Calculated properties

GGA-PBEsol run on Zr3Te [P4/mmm] (remark: without LO-TO splitting) finished: top zone-centre optical mode = 212 1/cm
SOGGA11 run on CdPdNiIn [F-43m, cubic] (remark: without LO-TO splitting) finished: top zone-centre optical mode = 153 1/cm
GGA-PBEsol run on InAl₄N₂As₃ [R3m, rhombohedral], on the lattice of InAl4N2P3 (remark: without LO-TO splitting) finished: top zone-centre optical mode = 722 1/cm
GGA-PBEsol run on Rb₂PtS₂ [Immm, orthorhombic] (remark: without LO-TO splitting) finished: top zone-centre optical mode = 349 1/cm
HSE run on Zr₂N₂Te [P6₃/mmc, hexagonal], +2% biaxial strain in the (0001) plane, other dimensions held (remark: without LO-TO splitting) finished: top zone-centre optical mode = 648 1/cm
r²SCAN run on Sr₂SnPbSi [Pm, monoclinic], +2.4% biaxial strain in the (010) plane, other dimensions held (remark: without LO-TO splitting) finished: top zone-centre optical mode = 266 1/cm
r²SCAN run on Y₃LuB₄ [Cm, monoclinic], +1.6% biaxial strain in the (001) plane, other dimensions held (remark: without LO-TO splitting) finished: top zone-centre optical mode = 881 1/cm
r²SCAN run on brownmillerite Sr₂In₂O₅, +2% uniaxial strain along [001] (remark: without LO-TO splitting) finished: top zone-centre optical mode = 670 1/cm
r2SCAN+rVV10 run on PdGeS₄ [P2/m, monoclinic], at 2 GPa (remark: without LO-TO splitting) finished: top zone-centre optical mode = 366 1/cm
SevenNet-0 (machine-learned potential) run on Pt4NbV3 [I4/mmm], on the lattice of Co4NbV3 (remark: without LO-TO splitting) finished: top zone-centre optical mode = 363 1/cm
MACE-MPA-0+D3(BJ) (machine-learned potential) run on Na2Cu2SSe [Amm2] (remark: without LO-TO splitting) finished: top zone-centre optical mode = 422 1/cm
rVV10 run on Hf2Zr2S3Se5 [P3m1], +3% biaxial strain in the (0001) plane, other dimensions held (remark: without LO-TO splitting) finished: top zone-centre optical mode = 285 1/cm
GGA-PBEsol run on Zr2As [I4/mmm], +2% uniaxial strain along [001] (remark: without LO-TO splitting) finished: top zone-centre optical mode = 282 1/cm
r²SCAN run on Y₄AsP₂Se [P2/m, monoclinic], +1.5% biaxial strain in the (001) plane, other dimensions held (remark: without LO-TO splitting) finished: top zone-centre optical mode = 294 1/cm
GGA-PBEsol run on Ba₂N₂Cl [C2/c, monoclinic] (remark: without LO-TO splitting) finished: top zone-centre optical mode = 1317 1/cm
r²SCAN run on diniobium carbide (Nb₂C) [P-3m1, trigonal], +1.6% biaxial strain in the (10-10) plane (remark: without LO-TO splitting) finished: top zone-centre optical mode = 625 1/cm
r²SCAN run on InBSb₂ [P-4m2, tetragonal], +1% uniaxial strain along [100] (remark: without LO-TO splitting) finished: top zone-centre optical mode = 497 1/cm
r²SCAN run on rubidium hexafluorotantalate (RbTaF₆) [Fm-3m, cubic], +1% uniaxial strain along [111] (remark: without LO-TO splitting) finished: top zone-centre optical mode = 693 1/cm
HSE run on LaCo₂B₂ [I4/mmm, tetragonal] (remark: without LO-TO splitting) finished: top zone-centre optical mode = 615 1/cm
GGA-PBEsol run on Zn₇S₄TeSe₂ [Cm, monoclinic] (remark: without LO-TO splitting) finished: top zone-centre optical mode = 324 1/cm
rVV10 run on ordered GaTe₀.₁₂₅Se₀.₈₇₅ [P3m1, trigonal], +0.75% uniaxial strain along [11-20] (remark: without LO-TO splitting) finished: top zone-centre optical mode = 283 1/cm
GGA-PBEsol run on In4SnO8 [C2/m] (remark: without LO-TO splitting) finished: top zone-centre optical mode = 683 1/cm
PET-OMat-S (machine-learned potential) run on Y₄Au₃Li [P4/mmm, tetragonal], -2.4% biaxial strain in the (001) plane (remark: without LO-TO splitting) finished: top zone-centre optical mode = 315 1/cm
HSE run on Ag₂HgSiSTe₃ [Cm, monoclinic] (remark: without LO-TO splitting) finished: top zone-centre optical mode = 534 1/cm